Calculated properties

InCsTe2 in C2; B3PW91; theoretical lowest direct band-gap energy E_dir 2.860 eV
Pd2CuSn4 in R-3m, at 4 GPa; BEEF-vdW; cell volume per atom 21.1 Å^3/atom
SnN in P-62m; PBEsol; density of states within about 0.2 eV of the Fermi energy 0.141 states/eV per atom
ZnNaCl3 in R-3; r2SCAN (remark: without LO-TO splitting); highest-frequency Γ mode without LO–TO splitting 260 cm^-1
ordered ZnZr0.5Ti0.5O3 in R3; r2SCAN; lowest q = 0 optical phonon frequency ν_opt (minus sign if imaginary) 106.6 cm^-1
HgMn3Te4 in P1, uniaxial strain ε = +3% along [010]; HSE12s; magnetic moment per atom 0.00 μB/atom
ordered GaP0.4As0.4Sb0.2 in I-4m2; GFN1-xTB (tight binding); incompressibility 61 GPa
MgCu2SiSeTe3 in Cm, +1.5% biaxial strain in the (001) plane; PBEsol; theoretical lowest direct band-gap energy E_dir 0.601 eV
V2NbSi6 in C222; WC; density of states within about 0.2 eV of the Fermi energy 0.502 states/eV per atom
ordered LaSn1.5Si0.5Sb in Fmmm; r2SCAN (remark: doubtful); density of states within about 0.4 eV of the Fermi energy 0.572 states/eV per atom
NbMg4O5 in I4/m; HSE06; cell volume per atom 9.8 Å^3/atom
Au3Sc2Ca in P4/mmm; PBEsol; cell volume per atom 20.2 Å^3/atom